DFT results

Calculations on a sheet of Nb2SeTe3 (+0.8% uniaxial strain along a shortest lattice vector) with GGA-PBEsol yield a work function of 5.14 eV.
Calculations on a 2D sheet of Re1 S4 Ti1 with r2SCAN meta-GGA yield a work function of 5.94 eV.
Calculations on a 2D sheet of Br1 Cl1 Co1 with GGA-PBEsol yield a work function of 5.81 eV.
With RPBE, we obtain for a 2D sheet of S1 Se1 Ti1 a work function of 5.30 eV.